First-principles data

| compound | symmetry | method | E_f [eV per atom] | experimental value |
|---|---|---|---|---|
| Ru2PtSn6 | P-3m1 | r2SCAN | -0.2 | - |
| Mn2Pt6B | Fm-3m | r2SCAN | -0.5 | - |
| TeO2F2 | P21/c | r2SCAN | -1.6 | - |
| Ti2AlGeSbTe | P-4m2 | r2SCAN | -0.5 | - |
| AlSF | P42/mmc | PBEsol | -2.2 | - |
| NaHoGe2Te4 | Pbam | r²SCAN+rVV10 | -0.8 | - |
| Yb2Al47B98 | P6/m | r2SCAN | -0.1 | - |
| SrHf(AsO4)2 | C2/m | r2SCAN | -2.4 | - |
| Sr2YS3 | I4/mmm | r²SCAN+rVV10 | -2.4 | - |
| PbLu15Ti16O56 | Cm | r2SCAN | -3.5 | - |
| Y16Zr21N40 | R-3m | PBEsol | -1.8 | - |
| Ag11V4O16 | P1 | r²SCAN+U | -1.2 | - |
| Li2Sr(O2)2 | C2/m | HSE06 | -1.6 | - |
| CoCrO4 | P622 | r²SCAN+U+rVV10 | -1.4 | - |
| yttrium oxytungstate | C2/c | r2SCAN | -3.3 | Y2WO6 (P2/c): formation enthalpy = -2929 kJ/mol |
| Ag15Cd4O20 | R3 | r2SCAN | -0.4 | - |